| compound | system | functional | remark | result |
|---|---|---|---|---|
| the reaction Al(CH3)3* + WF6* → Al(CH3)3F* + WF5* on W(110) | - | harmonic transition-state theory on rev-vdW-DF2 | this method missed its lab check on barriers; an adsorbed state has a lower form, perhaps behind a barrier; no saddle, as the path falls straight to the products; further bonds break past the saddle | log10 of the forward rate constant in s⁻¹ at 200 °C, per site at unit coverages 13.0; log10 of the forward rate constant in s⁻¹ at 300 °C, per site at unit coverages 13.1; log10 of the forward rate constant in s⁻¹ at 400 °C, per site at unit coverages 13.1 |
| reaction Ni(tmeda)Cl2* + Si* → Ni(tmeda)Cl* + SiCl* on Ni-terminated δ-Ni2Si(100) (axes b < a < c) | tmeda: tetramethylethylenediamine | rev-vdW-DF2 | this method puts whole depositions too far uphill; the surface itself rearranges | reaction energy with each species adsorbed separately -1.16 eV |
| clean Ru(0001) | reaction [C4H7O]* + Ru(PhEt)(Et-chd) → [C4H7O]Ru(PhEt)* + Et-chd (Ru(PhEt)(Et-chd) = (1-ethyl-1,4-cyclohexadiene)(ethylbenzene)ruthenium) at a full inhibitor layer of butanal (bound by butanal → C4H7O* + ½ H2; 3.8 per nm²), less one molecule per cell,, 1.57 nm² supercell | r2SCAN+rVV10 | not checked against measurements; a spectator ligand has slipped on or left its metal | reaction energy from the separated reactants to the separated products -0.10 eV |
| amorphous SiO<sub>2</sub> surface with an OH density of 4.1 nm⁻² | MoF6 adsorbed on a full inhibitor layer of trimethoxy(propyl)silane (bound by Si(nPr)(OMe)3 + H* → SiC5H13O2* + CH4O; 2.8 per nm²), 1.45 nm² supercell | HSE06-D3(BJ)//r2SCAN+rVV10 | not checked against measurements; one patch of a glass that a learned potential made; the slab has a lower form | energy change on adsorption of the intact molecule (negative if bound) -0.28 eV |